Simulation summary

PBEsol ΔSCF on r2SCAN+rVV10 geometries run on clean (111) surface of aluminum, surface Al atom (bonded to 9 Al, and to Ti of the adsorbate; 0.1 Å above the adsorbate-free surface's top heavy atom; one of 2 alike) beside intact adsorbed Ti(NMe2)4, surface concentration Γ = 0.91 nm⁻² (remark: its lab check passed, but had no case like this; partly dissociated, with a bond stretched by over 18%) finished: Al 2p3/2 core-level binding energy (CLBE, Fermi-level reference, aligned to one measured peak) = 72.52 eV, binding energy offset of the aluminum 2p3/2 photoemission peak from the substrate's own peak = -0.13 eV
r2SCAN ΔSCF on r2SCAN+rVV10 geometries run on AlN(0001) with a 3:4 ratio of adsorbed F to top-layer Al, surface Al atom (bonded to 3 N, and to O of the adsorbate; 1.8 Å below the adsorbate-free surface's top heavy atom; one of 2 alike) beside intact adsorbed MoO2Cl2, surface concentration Γ = 1.00 nm⁻² (remark: its lab check passed, but had no case like this; the slab has an unscreened polarization field; the slab's own field lowers the top's lines by roughly 0.55 eV against the substrate's; its calibration, in a metal, may not carry over; a bond of the surface opens) finished: Al 2p3/2 BE (vs. E_vac of the adsorbate-free surface, one-point calibration to experiment) = 80.22 eV
HSE06 ΔSCF on r2SCAN+rVV10 geometries run on clean α-Al₂O₃(0001) slab, surface Al atom (bonded to 3 O, and to O of the adsorbate; 0.2 Å above the adsorbate-free surface's top heavy atom; one of 3 alike) beside intact adsorbed dicobalt hexacarbonyl tert-butylacetylene, surface concentration Γ = 0.73 nm⁻² (remark: its lab check passed, but had no case like this; its calibration, in a metal, may not carry over; a bond of the surface opens) finished: Al 2p3/2 BE (vs. E_vac of the adsorbate-free surface, one-point calibration to experiment) = 78.83 eV
HSE06 ΔSCF on r2SCAN+rVV10 geometries run on α-quartz SiO2(0001) with 9.7 geminal silanols per nm², Al atom (in C6H20AlN3; bonded to 3 N, and to O of the surface) of reacted Al(NMe2)3 (turned into C6H20AlN3 (with H2 from the slab, on O)), coverage 0.70 per nm² (remark: its lab check passed, but had no case like this; its calibration, in a metal, may not carry over; other products may be lower) finished: Al 2p3/2 BE (vs. E_vac of the adsorbate-free surface, one-point calibration to experiment) = 80.21 eV
PBEsol ΔSCF on r2SCAN+rVV10 geometries run on Si(100)-(2×1):F with F–Si–Si–F dimers, Al atom (bonded to 3 C, and to F of the surface) of intact adsorbed AlEt3, surface concentration Γ = 0.85 nm⁻² (remark: its lab check passed, but had no case like this; its calibration, in a metal, may not carry over; at best metastable, as a reacted form is lower) finished: Al 2p3/2 BE (vs. E_vac of the adsorbate-free surface, one-point calibration to experiment) = 77.71 eV
PBEsol ΔSCF on r2SCAN+rVV10 geometries run on hydroxylated anatase TiO₂(001) surface (4.7 terminal OH/nm²), Al atom (bonded to 3 C, and to O of the surface) of intact adsorbed AlMe3, surface concentration Γ = 0.78 nm⁻² (remark: its lab check passed, but had no case like this; the real surface's full reconstruction is left out; its calibration, in a metal, may not carry over; at best metastable, as a reacted form is lower) finished: Al 2p3/2 BE (vs. E_vac of the adsorbate-free surface, one-point calibration to experiment) = 77.31 eV